{"formula": "AlBr2Cl2Cu", "sg": "Cm, no. 8", "xc": "DFT (LDA)", "atomic volume [Å³/atom]": 22.0}
{"formula": "CoFe7", "sg": "Pmmm, no. 47", "xc": "revPBE", "remark": "doubtful", "DOS near E_F (about ±0.2 eV) [states/eV per atom]": 1.179, "spin polarization around the Fermi energy [%]": -0.04, "maximum spin magnetic moment on a single atom [μB]": 1.909}
{"formula": "AsSe3Sn", "case": "2D sheet, ΔL/L_0 = +4.8% along the in-plane direction orthogonal to a shortest lattice vector, other dimensions clamped", "xc": "HSE03", "theoretical band-gap energy [eV]": 0.93}
{"formula": "Mn5MoO8", "sg": "C2, no. 5", "xc": "PBE+U", "ΔE_f [eV per atom]": -1.99}